DFT results

Within PBE+D3(BJ), BiSbTe3 (R3m) (uniaxial strain ε = +1.5% along [1-100]) is found to have a volume of 32.5 Å³/atom.

Within DFT-PBE, Pb2SiN4 (Cc) (remark: doubtful) is found to have a density of states within about 0.4 eV of the Fermi level of 0.074 states/eV per atom.